Calculated properties

- MoBr adsorbed on Mo(110) precovered with 6.2 Br per nm², 1.12 nm² cell: rev-vdW-DF2 (remark: an adsorbed state may be short-lived) net Bader charge of the adsorbate -0.14 e, work function shift upon adsorption 0.49 eV, highest harmonic vibrational frequency of the adsorbate 281 cm^-1
- SiH2Cl adsorbed on Si-terminated C54-TiSi2(111) precovered with 5.9 I per nm², 1.36 nm² cell: rev-vdW-DF2 (remark: the layer has a lower arrangement that the search missed) net Bader charge of the adsorbate 0.00 e, work function shift upon adsorption 0.09 eV, highest harmonic vibrational frequency of the adsorbate 2163 cm^-1
- N2O adsorbed on Ru(0001) precovered with 9.8 CO per nm², 1.02 nm² cell: rev-vdW-DF2 net Bader charge of the adsorbate -0.02 e, work function shift upon adsorption -0.20 eV, highest harmonic vibrational frequency of the adsorbate 2339 cm^-1
- AlH₂ on the Al-terminated (100) surface of NiAl: rev-vdW-DF2 net Bader charge of the adsorbate -0.54 e, adsorption-induced work function change at a coverage of one adsorbate per 1.0 nm² 0.37 eV, highest harmonic vibrational frequency of the adsorbate 1833 cm^-1
- Al(CH₃)₂Cl on the Al/Rh-terminated (110) surface of RhAl at an initial F coverage of 11.9 atoms nm⁻², A = 1.01 nm²: rev-vdW-DF2 (remark: the surface itself rearranges; the layer rearranges into a higher form than its reference, and a lower one may exist; an adsorbed state may be short-lived; it may split as it lands; the layer has a lower arrangement that the search missed; may include a further rebuilding of the surface) net Bader charge of the adsorbate 0.74 e, work function shift upon adsorption -0.46 eV, highest harmonic vibrational frequency of the adsorbate 3020 cm^-1
- CH₃ adsorbed on Ir(111) with a precoverage of 2.9 CH₂CHCH₂ nm⁻², A = 1.03 nm²: rev-vdW-DF2 net Bader charge of the adsorbate -0.17 e, work function shift upon adsorption 0.11 eV, highest harmonic vibrational frequency of the adsorbate 3007 cm^-1
- CH₃ adsorbed on Si-terminated NbSi₂(101̄2) precovered with 5.2 I per nm², A = 1.53 nm²: rev-vdW-DF2 net Bader charge of the adsorbate -0.63 e, work function shift upon adsorption 0.00 eV, highest harmonic vibrational frequency of the adsorbate 3017 cm^-1
- Co(acac) adsorbed on Co/Si-terminated CoSi2(110), acac: acetylacetonate: rev-vdW-DF2 net Bader charge of the adsorbate -1.80 e, adsorption-induced work function change at a coverage of one adsorbate per 1.21 nm² -0.49 eV, highest harmonic vibrational frequency of the adsorbate 3040 cm^-1